When Ti2VSi2 in P4/mbm is calculated with DFT-PBEsol, the phonon-limited resistivity at 300 K is 23.6 μΩ cm.
When ordered Hf0.5Zr0.5PdCuAl in P-4m2, No. 115 is calculated with DFT-r2SCAN, the phonon-limited resistivity at 300 K is 37.4 μΩ cm.
We ran DFT-PBEsol on Ba2SrNa in Pmmm and found that its phonon-limited resistivity at 300 K is 48.2 μΩ cm.
When Sc2MgSi2 in P4/mbm, No. 127 is calculated with DFT-PBEsol, the phonon-limited resistivity at 300 K is 37.3 μΩ cm.
When VNb3C2N2 in P3m1, No. 156 is calculated with DFT-r2SCAN, the phonon-limited resistivity at 300 K is 39.2 μΩ cm.
We ran DFT-PBEsol on AgNi2In in P6_3/mmc, No. 194 (fixed MgNi2In cell) and found that its phonon-limited resistivity at 300 K is 13.1 μΩ cm.
When ZrP (zirconium monophosphide) in R3m, No. 160 is calculated with DFT-PBEsol (remark: doubtful), the phonon-limited resistivity at 300 K is 31.4 μΩ cm.
We ran DFT-r2SCAN on NbW in Cmmm, No. 65 and found that its phonon-limited resistivity at 300 K is 5.3 μΩ cm.
We ran DFT-r2SCAN on PtAu2Zn in P4mm, No. 99 (fixed NiAu2Zn cell) and found that its phonon-limited resistivity at 300 K is 4.4 μΩ cm.
When HfPd2Zn in P63/mmc is calculated with DFT-r2SCAN, the phonon-limited resistivity at 300 K is 17.9 μΩ cm.
When RuIn2 in P4/mmm, No. 123 is calculated with DFT-PBEsol, the phonon-limited resistivity at 300 K is 6.7 μΩ cm.
When YScCTe in P-3m1, No. 164 (fixed YScCSe cell) is calculated with DFT-PBEsol, the phonon-limited resistivity at 300 K is 31.3 μΩ cm.